First-principles data

When the (110) surface of Ru₂PtNi (space group P4mm) (5.7 Å thick layer) is calculated with DFT-r2SCAN, the average DOS within approximately ±0.2 eV of the Fermi level is 1.179 states/eV per atom. We ran RPBE on the (111) surface of fluorite-type PtAl2 (space group Fm-3m) (6.8 Å film) and found that its E_vac − E_F is 4.0 eV. When Zn substituting for Cr in CrF3 (space group R-3c) (25% Zn) is calculated with optB88-vdW, the calculated largest spacing between adjacent energy levels near the Fermi level is 1.490 eV and the calculated HOMO-LUMO gap is 0.000 eV. We ran PBE+D3(BJ) on Mo-site Bi (next to 6 Se) in Mo₂Se₃Te (space group P3m1) (on 1 of 8 sublattice sites) (remark: doubtful: the moment doesn't fit the electron count, so bands are partly filled on this k-mesh) and found that its total spin moment m_s of the cell is 0.629 Bohr magnetons and its maximum site-projected spin moment is 0.158 Bohr magnetons. In the lab, BaBr2 (Pnma) shows a formation enthalpy of -750 kJ/mol. When orthorhombic barium bromide is calculated with PET-OMat-S (machine-learned potential), the formation energy is -2.4 eV per atom. We ran DFT-PBEsol on TaMoN₂ (space group P3̄m1) and found that its average DOS within approximately ±0.4 eV of the Fermi level is 0.378 states/eV per atom. We ran DFT-PBE on Sn substituting for Ga in GaAlN2 (space group R3m) (1 in 7) and found that its substitution energy is 3.2 eV. When the (110) surface of Cs2PtH3F3 (space group Fmm2) (12.4 Å film) is calculated with DFT (LDA), the calculated band gap E_g is 2.3 eV.